| Compound | Space group | Case | Method | Density of states within about 0.4 eV of the Fermi energy [states/eV per atom] |
|---|---|---|---|---|
| IrO$_{2}$ | Pa$\bar{3}$ | selenium incorporated on the iridium sublattice (SeIr), 1 out of 16 | MS-PBEl | 0.569 |
| Ti2Si3 | P63/mmc | - | vdW-DF-C09 | 0.552 |